Calculated properties

Task: estimate the HSE03+SOC result for the CaTaN₂(101̄0) surface (space group R3̄m, #166) (5.4 Å slab).
Answer: calculated band gap 0.00 eV

Measurements on bulk Ga2O3 (β, C2/m) find an optical gap of 4.55 eV (single crystal, (010) face, UV transmission).
Task: estimate the HSEsol result for the Rh2O3(II)-type Ga₂O₃(010) surface (5.0 Å slab).
Answer: calculated band gap 2.87 eV

Task: estimate the HSE06 result for the Ga₃Al₂N₂P₃(010) surface (space group Cm, #8) (5.3 Å slab).
Answer: calculated band gap 1.53 eV

Q: What does HSE06 give for a thin film exposing the (010) face of Sc₆Au₅Ag (roughly 7 Å in thickness, a {110} face of the cubic parent, outermost gold substituted with copper)?
A: The calculated band gap is 0.00 eV.

Q: What does r²SCAN-L give for LaCuO3 (space group Ama2)?
A: The calculated band gap is 1.06 eV.

Task: estimate the HSEsol result for the MgZrZn₂(110) surface (space group Fm3̄m, #225) (20.7 Å slab).
Answer: calculated band gap 0.00 eV

Q: What does PBEsol give for Ru₂Ir₃Co₂ (space group C2/m, #12)?
A: The calculated band gap is 0.00 eV.

Q: What does HSE06 give for the (110) surface of MgCu2SiS2Se2 (space group Fmm2) (13.8 Å film)?
A: The calculated band gap is 2.21 eV.

Task: estimate the PBEsol result for the HfGeSe(100) surface (space group P4/nmm, #129) (3.7 Å slab).
Answer: calculated band gap 0.00 eV

Task: estimate the r²SCAN result for Y₃Cu₄Si₂Ge₂ (space group Cm, #8).
Answer: calculated band gap 0.00 eV

Task: estimate the HSE06 result for the AuAgIn₄(101) surface (space group P4/mmm, #123) (7.6 Å slab).
Answer: calculated band gap 0.00 eV

Task: estimate the HSE06 result for Cs₄BaCaCl₄IBr₃ (space group Amm2, #38).
Answer: calculated band gap 5.17 eV

Q: What does HSE06 give for Y₂CSe (space group R3̄m, #166)?
A: The calculated band gap is 0.36 eV.

Task: estimate the PBEsol result for the MoPt₄(100) surface (space group I4/m, #87) (15.5 Å slab).
Answer: calculated band gap 0.00 eV

Task: estimate the HLE16 result for SrCaMgAsSb (space group Cmc2₁, #36).
Answer: calculated band gap 1.55 eV

Task: estimate the PBEsol result for InPS₂Se₂ (space group C2, #5).
Answer: calculated band gap 1.62 eV

Q: What does HSE06 give for the Cd₂ZnS₂Te(112̄0) surface (space group P3m1, #156) (6.2 Å slab)?
A: The calculated band gap is 2.43 eV.

Q: What does HSE06+D3 give for a 2D sheet of ScTaS₄ (space group P2/m, #10) (3 layers thick)?
A: The calculated band gap is 0.76 eV.

Q: What does r²SCAN+SOC give for the RhIn₂(111) surface (space group Fm3̄m, #225) (10.9 Å slab)?
A: The calculated band gap is 0.00 eV.

Q: What does LDA give for the Ag₅Cu(101̄0) surface (space group P3̄m1, #164) (12.3 Å slab)?
A: The calculated band gap is 0.00 eV.

Q: What does r²SCAN give for the (10-10) surface of delta-Pd2Al3 (space group P-3m1) (7.3 Å film)?
A: The calculated band gap is 0.00 eV.

Q: What does HSE12s+SOC give for a (100) film of BaPdInSn2 (about 10 Å thick (on the ordered crystal's own axes), with Ga for the outermost In)?
A: The calculated band gap is 0.00 eV.

Task: estimate the HSE06 result for Ca2ZrSnPN3 (space group Pm) (remark: doubtful).
Answer: calculated band gap 0.26 eV

Q: What does HISS give for a (110) film of V2MoPd (about 11 Å thick, with Pt for the outermost Pd)?
A: The calculated band gap is 0.00 eV.